Calculated properties

Crystal & Space group & Theory & Remark & Energy of mixing from Nb2Se5 and V2Se5 in the C2/c structure [meV/atom] \\
\hline
Nb$_3$VSe$_{10}$ & P1, #1 & DFT (LDA) & doubtful: it includes the strain energy of another functional's geometry & 3.787 \\
NbVSe5 & C2 & PET-OMat-S (machine-learned potential) & doubtful: the cell and its end members may not have kept one structure & 19.85 \\